| Compound | Space group | Case | Method | Remark | Result |
|---|---|---|---|---|---|
| aqueous Cd(OH)(H₂O)₂-SeH + HCl reaction (Cd–Se cleavage, CdSe cluster model) | - | route starting with metal binding of the new group, in 1 M pre-associated etchant with 3 extra explicit solvent waters | ωB97M-V/SMD//B3LYP-D4 | this method missed its lab check; the metal has fewer neighbors than in many solids, so may react far more easily than its film; the metal may hold too few waters; ωB97M-V's barriers on metals are below measured ones | in vacuo electronic energy contribution to the free energy of activation at 25 °C 109.0 kJ mol⁻¹; continuum solvation correction ΔΔG_solv to the free-energy barrier at 25 °C -53.0 kJ mol⁻¹; vibrational zero-point term in the activation Gibbs energy at T = 25 °C -5.7 kJ mol⁻¹; thermal enthalpy contribution to ΔG‡ at 25 °C 1.0 kJ mol⁻¹; entropic component of the activation free energy (−TΔS, 25 °C) -3.5 kJ mol⁻¹ |
| alpha-Al2O3 | R-3c | Rh on Al's site, charge -1, spin 1/2, about C1 symmetry, nucleus: O with 3 Al at 1.78 to 1.93 Å and 1 Rh at 2.21 Å, 2.21 Å from the atom with the most spin | hybrid DFT (HSE06) | - | p-orbital spin population in the atom's PAW sphere 0.074 electrons |
| hydroxylated α-cristobalite SiO₂(101) (single silanols, 4.9 OH/nm²) | - | band of the O-H stretch of OH bonded to Si (one mode per cell) at the reacting site after the step Si-O-H* + HfCl4 → Si-O-HfCl3* + HCl (earlier: SiCl4 binds at O-H and loses Cl as HCl, then H2O replaces the grafted group's Cl with OH, releasing HCl (three times)), lateral cell size 1.6 nm² | DFT-PBEsol | such values missed their lab check in r2SCAN+rVV10; the product may have lower forms | ν̃_harm 3759 1/cm |
| dissociation of adsorbed SiCl₄ into SiCl₃* and Cl* on Si-terminated WSi₂(112) (tetragonal phase) bearing 9.6 CO per nm² | - | simulation cell of 1.24 nm² in the surface plane | rev-vdW-DF2 | this method missed its lab check on clean surfaces' barriers; the surface itself rearranges; the layer rearranges into a lower form than its reference; the layer has a lower arrangement that the search missed; the barrier may be too high, as the path starts above the reactants' lowest state; counts from the reactant's rearranged layer; the top may be too high, as its layer is in a higher form than the reactant's; the search may have missed a lower arrangement of the layer; may include a further rebuilding of the surface; the layer is metastable; the barrier may be too low, as DFT didn't follow the whole path | activation energy (Ea) relative to the adsorbed reactant state 1.72 eV |
| α-gallium nitride | - | Mn-for-Ga substitution next to a Sc-for-Ga substitution (Mn(Ga)–Sc(Ga)), charge +2, spin 1, about Cs symmetry, nucleus: Mn with 4 N at 1.78 to 1.81 Å, part of the defect and with the most spin | DD-PBE0 on HSE06 geometries | not checked against measurements | ⁵⁵Mn quadrupole coupling constant CQ 7.31 MHz |
| amorphous-phase Ga₂O₃ | - | O atom (bonded to 2 Ga; 3.75 Å from the defect) at an O vacancy (charge 0; the missing O was bonded to 3 Ga; nearest metals Ga at 1.4 Å, Ga at 1.7 Å, Ga at 2.3 Å, Ga at 3.3 Å and Ga at 3.4 Å) | DFT (r2SCAN) | not checked against measurements; a learned potential made the glass; includes a lasting rearrangement of the glass; with the core hole its sign may differ | O 1s binding energy shift in the initial-state approximation, relative to the O mean in the pristine film -0.97 eV; initial-state ΔBE(O 1s) vs. the same atom without the defect 0.11 eV |
| HfSiO4 | I41/amd | Pt migration by the interstitial mechanism, path: the lowest for long-range travel along one line, charge +2 | DFT-PBEsol | not checked against measurements | lowest eigenvalue of the saddle-point elastic dipole tensor relative to the orientation-averaged ground state (positive for lattice expansion) -3.3 eV; second-largest eigenvalue of the migration dipole tensor P_sad − ⟨Pgs⟩, ground state averaged over its orientations, positive sign for dilation 0.4 eV; maximum eigenvalue of the elastic dipole difference P_saddle − ⟨Pgs⟩, with ⟨ ⟩ the average over orientations (positive = expansive) 2.6 eV |
| gaseous NbCl4(NHtBu)⁻ | - | doublet, anion of: (tert-butylamido)tetrachloroniobium | ωB97X-D3(BJ) | - | largest Cl–Nb–N bond angle 112 degrees |
| an O vacancy near the interface of amorphous Al2O3 on ZnO(11-20) | - | 2.4 Å into the ZnO from interface 2, at a site bonded to 4 Zn | hybrid DFT (HSE06) | one site in one model; a metastable level; not converged with the cell's size; this method missed its lab check | (+1/0) charge transition level above the VBM of amorphous Al₂O₃ 2.37 eV; (+1/0) charge transition level below the CBM of amorphous Al₂O₃ 3.06 eV |
| amorphous HfO2 on monolayer WSe2 | - | O vacancy (charge 0; 1.5 Å into the amorphous HfO2 from the interface; nearest its centre are Hf at 1.9 Å, Hf at 2.0 Å and O at 2.1 Å) in a stack | PBEsol on HSE06+D3(BJ) geometries | atoms' shifts narrowly missed their lab check; one small model of the interface | defect-induced initial-state O 1s CLS of a single atom at 2.8 Å from the centre of the defect 0.26 eV; average initial-state O 1s BE shift due to the defect for 2 atoms 3.1 Å from its center 0.03 eV; defect-induced initial-state O 1s CLS of a single atom at 3.4 Å from the centre of the defect 0.01 eV; defect-induced initial-state Se 3d CLS of a single atom at 3.5 Å from the centre of the defect -0.01 eV; defect-induced O 1s BE shift without final-state effects (one atom 3.6 Å from the defect center, lower signed value of the 2 site types there) -0.20 eV; change in O 1s binding energy on introducing the defect (initial-state model, single atom, higher in value of 2 kinds of site 3.6 Å from the defect centre) 0.08 eV |
| Cl-doped 2H-WS₂ (P63/mmc) with 1.56% of S sites substituted (5.7×10²⁰ cm⁻³) | - | bulk layered material, dopants in the neutral charge state, periodically repeated, pristine-host r2SCAN+rVV10 cell, Cs (m) point symmetry at the dopant site, without SOC | r2SCAN on r2SCAN+rVV10 geometries | not checked against measurements | calculated bandgap of the undoped material 1.149 eV |
| shorted FeCAP made of (001)-oriented Pca21 Hf₀.₅Zr₀.₅O₂ and (100)-oriented, oxygen-terminated RuO₂ electrodes | - | 10 cation planes thick, ordered alloy, rutile RuO2 strained to fit the film, abrupt single-domain model, polarization counted from cubic fluorite, planes counted from the interface that the polarization points away from | r2SCAN+rVV10 | not checked against measurements | average cation Bader charge in cation layer 7 2.67 e; average cation Bader charge in cation layer 8 2.67 e; average cation Bader charge in cation layer 9 2.66 e; average cation Bader charge in cation layer 10 2.62 e |
| bare tetragonal W2N(001), of the β-Mo2N type | - | etch step *NH + HF(g) → F (on 1 W) + *NH-H (HF splitting its H-F bond; once the site has reacted with 1 HF), lateral cell area of 1.46 nm² | r2SCAN+rVV10 | not checked against measurements; a higher saddle may lie on the way; the saddle covers only a later part of the step; the saddle covers only part of the step; the surface is metastable, as it has a lower form | reverse reaction barrier 1.64 eV |
| gas-phase dissociation TiCl3(hfac)⁻ → TiCl2(hfac) + Cl⁻ | - | hfac: hexafluoroacetylacetonato | ωB97M-V//ωB97X-D3(BJ) | not checked against measurements; far from the other functionals | energy change on dissociation at 0 K 2.53 eV |
| layered hexagonal (held flat) Al0.75Sc0.25N with Si on 8.33% of the cation sites and C on 8.33% of the anion sites | - | stress-free, one quasi-random Al32Sc12Si4C4N44 cell | HSE06 on r2SCAN+rVV10 geometries | not checked against measurements | energy relative to the wurtzite-type (B4) structure 166.2 meV per formula unit |
| substitutional Pb on the Se site in freestanding 2H-MoSe₂ monolayer | - | - | rev-vdW-DF2 | - | q at EF = E_VBM + Eg/2 0.00 e |
| wurtzite GaN with Ca on 8.33% of the cation sites and Nb on 4.17% of the cation sites | - | stress-free, one quasi-random Ga42Ca4Nb2N48 cell, lowest unconstrained path found for polarization reversal in 48 formula units | r2SCAN+rVV10 | - | transition-state volume per cation 24.24 Å3; (c/a)_TS 1.629; calculated electronic band gap (at the transition state) 1.86 eV |
| wurtzite BeO with 25% Zn on the cation sublattice | - | no applied stress, one quasirandom Be₃₆Zn₁₂O₄₈ supercell, single-domain homogeneous reversal by way of the h-BN-type structure | r2SCAN+rVV10 | not checked against measurements | activation barrier for ferroelectric switching 264.4 meV per formula unit; energy offset of the reversed-polarization state from the starting state, without dopant migration 2.5 meV per formula unit |
| h-boron nitride | P6₃/mmc | B antisite on the N site next to a N antisite on the B site (B(N)–N(B)), at the measured lattice, charge +1, spin 1/2, about Cs symmetry, nucleus: N with 1 N at 1.34 Å and 2 B at 1.45 to 1.54 Å, with the most spin | hybrid DFT (HSE06) | the sign means little, as η is near 1 | ¹⁴N quadrupole coupling constant e²qQ/h 3.04 MHz; η_EFG 0.91 |
| cuprite (cuprous oxide) | - | Cl-for-O substitution next to a H interstitial defect (Cl(O)–Hᵢ), charge 0, C1 symmetry, local vibrational mode: the highest of 3, mainly a stretch of Cu-H | PBEsol at r2SCAN's lattice | the structure may be metastable in r2SCAN; may depend on the cell's size and k-points | ν_harm 1467 1/cm |
| interstitial H near the interfaces of ZrO₂ over SiO₂ on Si(001) | - | 0.3 Å inside a-SiO₂, from interface 4, the lower Si(001)/a-SiO₂ interface, bonded to 1 O in the +1 charge state and to 1 Si in the -1 state | DFT (r2SCAN) | one site in one model; its depth differs with its charge; the same calculation in HSE06 missed its lab check | +1/-1 CTL with respect to the VBM of Si 0.21 eV |
| an extra Ar atom in amorphous WSi2 | - | in one cell, at the highest saddle of the easiest endless path, with nearby atoms W 2.53, Si 2.72, Si 2.76, W 2.78 Å away, without zero-point energy | RPBE on rescaled r2SCAN geometries | not checked against measurements; a site's energy may be too low, if the glass itself settled; a most stable site has a host atom moved to another place, and a lower one may have been missed; for H in metallic glasses such barriers are mostly above the measured ones; a learned potential made the glass | diffusion activation energy ED 4.00 eV |
| amorphous 3:2:1 indium-gallium-zinc oxide | - | H atom (neighbours Zn at 1.85 Å (which has 4 O), In at 1.87 Å (4 O); nearest O at 2.51 and 2.54 Å) at interstitial H (charge -1; as H on metal; nearest metals Zn at 1.8 Å, In at 1.9 Å, Ga at 2.6 Å, Ga at 3.0 Å and In at 3.0 Å) | LAK on r2SCAN geometries | such values missed their lab check, which had only other elements; a learned potential made the glass; usually not the lowest form at this charge | quadrupolar coupling C_Q(²H) 0.040 MHz; quadrupolar asymmetry 0.29 |
| uncovered (111) face of iridium | - | surface Ir atom (bonded to 9 Ir, and to Cl and W of the adsorbate; 0.1 Å above the adsorbate-free surface's top heavy atom) beside the adsorbed product of the step WCl5 → WCl4* + Cl*, surface coverage 0.98 nm⁻² | PBEsol ΔSCF on r2SCAN+rVV10 geometries | its lab check passed, but had no case like this; the product may have lower forms | Ir 4f7/2 core-level binding energy relative to EF (calibrated against one experimental peak) 60.54 eV; Ir 4f7/2 binding energy shift relative to the substrate peak -0.27 eV |
| a-Ga-Zn-O (cation ratio Ga:Zn = 5:1) | - | O atom (bonded to 3 Ga at 1.82 to 1.99 Å), defect-free, melt-quenched sample 4 | r2SCAN with semicore states | such values missed their lab check; a learned potential made the glass | C_Q (e²qQ/h) of ¹⁷O 4.90 MHz |
| silicon-germanium bond oxidation by an aqueous etchant of H₂O₂ plus HF in the Si(OH)₃-GeH₃ cluster used to model SiGe | - | 3 more H2O in the explicit shell, preassociated etchant at 1 mol/L, alternative to the lowest route, oxidation via several elementary steps | LC-ωPBE-D3(BJ)/SMD//B3LYP-D4 | this method missed its lab check; ωB97M-V's barriers for Ge and SiGe are far above those from measured etch rates | activation free energy at 25 °C (largest rise from the reactants or any earlier minimum) 134.1 kJ mol⁻¹ |
| amorphous 1:2:1 indium-gallium-zinc oxide | - | Ga atom (bonded to 5 O; to 4 O without the defect; 2.51 Å from the defect) at interstitial H (charge +1; as a hydroxyl; nearest metals Ga at 2.5 Å, Ga at 2.5 Å, Zn at 2.9 Å, In at 3.0 Å and In at 4.0 Å) | DFT (r2SCAN) | not checked against measurements; a learned potential made the glass; includes a lasting rearrangement of the glass; without the cell's charged background, about 0.2 eV higher per unit of positive charge; with the core hole its sign may differ | Ga 1s binding energy shift in the initial-state approximation, relative to the Ga mean in the pristine film 0.43 eV; initial-state ΔBE(Ga 1s) vs. the same atom without the defect 0.22 eV |
| O-vacancy defect near the interface between HfO₂ and GaAs(110) | - | 0.0 Å into the GaAs from interface 1, the upper (110) face of GaAs against HfO2, total charge +1, reaction: H in the O vacancy → the vacancy + H on a nearby anion | DFT (r2SCAN) | one path at one site in one model; only H's modes are counted; not checked against measurements | ZPE correction to Ea,fwd with ordinary hydrogen (protium) -0.049 eV; zero-point energy of the transition state minus that of the reactant state, with deuterium -0.035 eV; ZPE correction to the reverse activation energy (H) -0.185 eV; zero-point shift of the backward barrier, ²H -0.131 eV; zero-point vibrational energy (ZPVE) correction to the energy of reaction, with H 0.136 eV; change in reaction energy due to zero-point energy, deuterated 0.096 eV |
| thermally activated atomic layer deposition of CoSi₂ on (110)-oriented, Co/Si-terminated CoSi₂ via alternating pulses of Co(acac)2 (first) and SiH₂Cl₂ (second) | - | doses: 10 Pa for 2 s then 100 Pa for 10 s, with 5 s purges, acac: acetylacetonate | a mean-field microkinetic model on RPBE//rev-vdW-DF2 (worse than guessing on published processes) | this model missed its lab check; the model has no sink for the precursor's carbon, so any that stays limits growth; some by-products' volatility is assumed; saturation is unsure, as dense layers rebuild the surface; no growth of CoSi2; that may be false, as this functional puts deposition too far uphill | net number of Co atoms deposited per unit area per cycle at 400 °C 0.00 atoms/nm²; net number of Si atoms deposited per unit area per cycle at 400 °C 0.00 atoms/nm² |
| amorphous 1:4:1 indium-gallium-zinc oxide | - | O atom (bonded to 1 In and 2 Zn; 3.63 Å from the defect) at an O vacancy holding two H (charge +2; as one H on metal and a hydroxyl; the missing O was bonded to 1 In, 1 Ga and 1 Zn; nearest metals Ga at 2.1 Å, Zn at 2.2 Å, In at 2.7 Å, Ga at 2.8 Å and Zn at 3.1 Å) | LAK on r2SCAN geometries | such values missed their lab check; a learned potential made the glass | C_Q (e²qQ/h) of ¹⁷O 5.15 MHz |
| protonolysis reaction BCl(CH₃)₂(g) + HCl(g) → BCl₂CH₃(g) + CH₄(g) | - | - | transition-state theory with Eckart tunneling on CCSD(T)//ωB97X-D3(BJ) | the same calculation in ωB97M-V missed its lab check on rates | log10 of the high-pressure-limit rate constant (cm³ molecule⁻¹ s⁻¹) at 100 °C -29.5; log10 of the high-pressure-limit rate constant (cm³ molecule⁻¹ s⁻¹) at 200 °C -26.1; log10 of the high-pressure-limit rate constant (cm³ molecule⁻¹ s⁻¹) at 300 °C -23.9; log10 of the high-pressure-limit rate constant (cm³ molecule⁻¹ s⁻¹) at 400 °C -22.3 |
| monoclinic hafnium oxide | - | Mg-for-Hf substitution next to a W-for-Hf substitution (Mg(Hf)–W(Hf)), charge +1, spin 1/2, about C1 symmetry, nucleus: O with 1 Mg at 2.01 Å and 2 Hf at 2.01 to 2.05 Å, 2.75 Å from the atom with the most spin | hybrid DFT (HSE06) | this charge is never the stable one | principal component of A(¹⁷O) with the smallest absolute value -1.09 MHz; principal component of A(¹⁷O) with the second-largest magnitude -1.16 MHz; principal component of A(¹⁷O) with the largest absolute value -15.3 MHz; A_iso^core(¹⁷O) 3.72 MHz |